Computed values

With DFT (PBEsol), we obtain for SrAu₂In (R-3m) a DOS near E_F (about ±0.4 eV) of 0.454 states/eV per atom.
With HSEsol, we obtain for a Si_Al center in Zr₂InAl (I4/mmm) (on 1 of 8 sublattice sites) a DOS near E_F (about ±0.4 eV) of 0.487 states/eV per atom.
Calculations on a Sb_Ti (q = 0) center (site 1 of 2) in Ti₄SiC₂Sb (P-6m2) (32-site supercell) with DFT (PBEsol) yield a DOS near E_F (about ±0.4 eV) of 0.497 states/eV per atom.
With HSE06 hybrid DFT, we obtain for PdAu₅InSb (Amm2) a DOS near E_F (about ±0.4 eV) of 0.283 states/eV per atom and an excess enthalpy over a mechanical mixture of P-6m2 Pd₆InSb and P-6m2 Au₆InSb of -20.71 meV/atom.
Calculations on LaNiSb (P6₃/mmc) with rev-vdW-DF2 yield a DOS near E_F (about ±0.4 eV) of 0.632 states/eV per atom.
With MS-PBEl, we obtain for CrPdAu₂ (P4/mmm) a DOS near E_F (about ±0.4 eV) of 0.611 states/eV per atom, a DOS spin polarization near E_F of 78.72 % and a largest local magnetic moment (spin contribution) of 3.685 μ_B.
Calculations on K substituting for Ba in Ba2PdO2F2 (I4/mmm) (1 in 10) with DFT (PBEsol) yield a DOS near E_F (about ±0.4 eV) of 0.463 states/eV per atom.
Calculations on a V_Ni (q = 0) center (next to 6 Co, 2 Ni and 4 Ru) in Ru₂Co₃Ni₂ (Cm) (28-site supercell) with HISS (remark: doubtful: the cells may be in different spin or electronic states, so their differences needn't come from the stated change) yield a DOS near E_F (about ±0.4 eV) of 0.280 states/eV per atom, a DOS spin polarization near E_F of -26.02 %, a total spin magnetic moment of the cell of 44.84 μ_B and a largest local magnetic moment (spin contribution) of 2.337 μ_B.
Calculations on a Ni_Co (q = 0) center in MoCoNi₂Si₅ (I-4m2) (45-site supercell) with r2SCAN meta-GGA yield a DOS near E_F (about ±0.4 eV) of 0.407 states/eV per atom.
With SCAN+rVV10, we obtain for TiPtCoCu (P2₁/m) (remark: doubtful: the average over energy may be far from the value at the Fermi level itself, and can even change the other way) a DOS near E_F (about ±0.4 eV) of 0.743 states/eV per atom.
Calculations on a V_As (q = 0) center (next to 3 Al, 1 As and 1 In) in InAlAs₂ (Amm2) (48-site supercell) with HSE06 hybrid DFT yield a DOS near E_F (about ±0.4 eV) of 0.253 states/eV per atom.
With DFT-LDA, we obtain for Ti₃Nb₂CN₄ (C2/m) a DOS near E_F (about ±0.4 eV) of 0.410 states/eV per atom.
Calculations on a Sb_Bi center (next to 4 Bi and 8 Th) in ThBi (Imma) (on 1 of 16 sublattice sites) with HSE06 hybrid DFT yield a DOS near E_F (about ±0.4 eV) of 0.751 states/eV per atom.
Calculations on a neutral Ag vacancy in Ti2AgAl3 (Amm2) (36-atom cell) with DFT (PBEsol) yield a DOS near E_F (about ±0.4 eV) of 0.688 states/eV per atom, a DOS spin polarization near E_F of -1.62 %, a total spin magnetic moment of the cell of 2.147 μ_B and a largest local magnetic moment (spin contribution) of 0.230 μ_B.
With HSE06 hybrid DFT, we obtain for Ti₂RuNiGe₂ (Pmn2₁) a DOS near E_F (about ±0.4 eV) of 0.474 states/eV per atom.
Calculations on a v_Ti (q = 0) center (site 2 of 3) in Ti₃VO₆ (Pm) (30-site supercell) with DFT (PBEsol) (remark: doubtful) yield a DOS near E_F (about ±0.4 eV) of 0.383 states/eV per atom, a DOS spin polarization near E_F of 2.37 %, a total spin magnetic moment of the cell of 2.273 μ_B and a largest local magnetic moment (spin contribution) of 1.314 μ_B.
With DFT (PBEsol), we obtain for Ba4In2O (I41/amd) a DOS near E_F (about ±0.4 eV) of 0.387 states/eV per atom.
Calculations on a Ru_V center in A15 V₃Pd (on 1 of 24 sublattice sites) with HISS (remark: doubtful: the cell isn't fully relaxed) yield a DOS near E_F (about ±0.4 eV) of 0.612 states/eV per atom.
With HSE06 hybrid DFT, we obtain for an In_Al center (next to 1 N) in Al₈C₃N₄ (R-3m) (on 1 of 24 sublattice sites) a DOS near E_F (about ±0.4 eV) of 0.072 states/eV per atom.
With MS1, we obtain for In6AlP3As4 (Cm) a DOS near E_F (about ±0.4 eV) of 0.405 states/eV per atom.
With HSE06 hybrid DFT, we obtain for NaSi₃Ge₃ (Cmc2₁) a DOS near E_F (about ±0.4 eV) of 0.207 states/eV per atom.
With DFT-LDA, we obtain for Ca₂Mg₁₀AlGa₃ (C2) a DOS near E_F (about ±0.4 eV) of 0.358 states/eV per atom.
With DFT (PBEsol), we obtain for Zr₄Ta₂C₅ (C2/m) a DOS near E_F (about ±0.4 eV) of 0.291 states/eV per atom.
With DFT (PBEsol), we obtain for an As_Ge center in CaAl₃Ge (P1) (20% As doping) a DOS near E_F (about ±0.4 eV) of 0.417 states/eV per atom.